| compound | case | method | remark | thermodynamic threshold energy at 0 K [eV] |
|---|---|---|---|---|
| gas-phase ion-pair formation e⁻ + YCl2(OMe) → YCl2⁺ + OCH3⁻ + e⁻ | - | ωB97M-V//ωB97X-D3(BJ) | not checked against measurements | 10.15 |
| gas-phase ion-pair formation e⁻ + GaH2(NEtMe) → GaH2⁻ + NEtMe⁺ (rearranged) + e⁻ | - | CCSD(T)//ωB97X-D3(BJ) | not checked against measurements | 7.57 |
| gas-phase dissociative ionization e⁻ + SeEt2 → SeEt + C2H5⁺ + 2 e⁻ | - | CCSD(T)//ωB97X-D3(BJ) | not checked against measurements | 10.71 |
| electron-induced cleavage of a free LaBr2(NH2) molecule into neutral LaBr2, the NH2⁺ fragment ion and 2 outgoing electrons | - | B2GP-PLYP-D3(BJ)//ωB97X-D3(BJ) | not checked against measurements | 15.20 |
| gas-phase ion-pair formation e⁻ + Me-amd → CH3NC(CH3)NCH2⁺ + H⁻ + e⁻ | parent molecule: the neutral radical of the N,N'-dimethylacetamidinato ligand | r²SCAN-D4//ωB97X-D3(BJ) | not checked against measurements | 9.27 |
| gas-phase EI fragmentation pathway SnBrI + e⁻ → SnI + Br⁺ + 2e⁻ | - | r²SCAN-D4//ωB97X-D3(BJ) | not checked against measurements | 15.16 |
| gas-phase dissociative electron attachment e⁻ + MeOH → OCH3⁻ + H | parent molecule: methanol | r²SCAN-D4//ωB97X-D3(BJ) | not checked against measurements | 2.76 |
| gas-phase dissociative electron attachment e⁻ + HfPh(OMe)3 → HfPh(OMe)2 + OCH3⁻ | - | r²SCAN-D4//ωB97X-D3(BJ) | not checked against measurements | 3.73 |
| reaction Pt(CO)3(PH3)(g) + e⁻ → Pt(CO)3⁻(g) + PH3(g) | - | PBE0-D3(BJ)//ωB97X-D3(BJ) | not checked against measurements | -0.68 |
| gas-phase DEA reaction OsH3 + e⁻ → OsH2⁻ + H | - | CCSD(T)//ωB97X-D3(BJ) | not checked against measurements | 1.56 |
| Co(NH2)⁺ + Cl + 2e⁻ channel in electron ionization of gaseous CoCl(NH2) | - | PBE0-D3(BJ)//ωB97X-D3(BJ) | not checked against measurements | 11.73 |
| gas-phase dissociative electron attachment e⁻ + SiMe(SH) → Si(SH) + CH3⁻ | - | PBE0-D3(BJ)//ωB97X-D3(BJ) | not checked against measurements | 3.06 |
| gas-phase dissociative electron attachment e⁻ + Sn(tBu) → Sn⁻ + tBu | - | B2GP-PLYP-D3(BJ)//ωB97X-D3(BJ) | not checked against measurements | 0.70 |
| gas-phase EI fragmentation pathway SiHClBrI + e⁻ → SiHClBr + I⁺ + 2e⁻ | - | r²SCAN-D4//ωB97X-D3(BJ) | not checked against measurements | 13.37 |
| electron-induced cleavage of a free (SiCl3)2O molecule into neutral SiCl3O, the SiCl3⁺ fragment ion and 2 outgoing electrons | parent molecule: hexachlorodisiloxane | B2GP-PLYP-D3(BJ)//ωB97X-D3(BJ) | not checked against measurements | 13.80 |
| electron-induced cleavage of a free CF3CH2CHF2 molecule into neutral CHF2CH2, the CF3⁺ fragment ion and 2 outgoing electrons | parent molecule: 1,1,1,3,3-pentafluoropropane | CCSD(T)//ωB97X-D3(BJ) | - | 13.32 |
| gas-phase DEA reaction V(SiH3)Cl3 + e⁻ → V(SiH3)Cl2⁻ + Cl | - | CCSD(T)//ωB97X-D3(BJ) | not checked against measurements; some of this molecule's thresholds have a large triples correction | 0.93 |
| gas-phase EI fragmentation pathway HfO2 + e⁻ → HfO + O⁺ + 2e⁻ | - | ωB97M-V//ωB97X-D3(BJ) | not checked against measurements | 19.06 |
| the gas-phase dissociative ionization e⁻ + InMe2Et → InMe2 + C2H5⁺ + 2 e⁻ | - | CCSD(T)//ωB97X-D3(BJ) | not checked against measurements | 10.60 |
| gas-phase dissociative electron attachment e⁻ + n-C6H14 → nBu + C2H5⁻ | parent molecule: hexane | r²SCAN-D4//ωB97X-D3(BJ) | not checked against measurements | 3.75 |
| the gas-phase dissociative ionization e⁻ + InH2(OMe) → InH(OMe) + H⁺ + 2 e⁻ | - | PBE0-D3(BJ)//ωB97X-D3(BJ) | not checked against measurements | 16.45 |
| dissociative electron capture by ZrCl2(NH2)2 in the gas phase giving ZrCl2(NH2) + NH2⁻ | - | PBE0-D3(BJ)//ωB97X-D3(BJ) | not checked against measurements | 3.59 |
| gas-phase dissociative electron attachment e⁻ + Mo(NtBu)2Me → Mo(NtBu)2 + CH3⁻ | - | PBE0-D3(BJ)//ωB97X-D3(BJ) | not checked against measurements; a ground state's spin is unsure | 2.98 |
| gas-phase dissociative electron attachment e⁻ + ZnMe(OMe) → ZnMe⁻ + OCH3 | - | B2GP-PLYP-D3(BJ)//ωB97X-D3(BJ) | not checked against measurements | 2.97 |